Simulation summary

formula, symmetry, case, functional, atomic volume [Å³ per atom]
AgF3 (silver(III) fluoride), "P6322, No. 182", ISPIN = 1, DFT (r2SCAN), 13.7
Y2Li3AsP2, "R3m, No. 160", -, DFT (r2SCAN), 18.2
Tc2CoCaO6, "Pmc21, No. 26", -, r2SCAN+U, 11.0
LiCoP3O9, P21, -, r2SCAN+U, 11.1
MnNi3PtCu, C2, -, DFT (r2SCAN), 12.1
CuGdSi, "P-6m2, No. 187", -, DFT (r2SCAN), 19.2
TcCoO3, "R-3, No. 148", -, r2SCAN+U, 10.8
NaHF5B, "C2, No. 5", -, DFT (r2SCAN), 11.6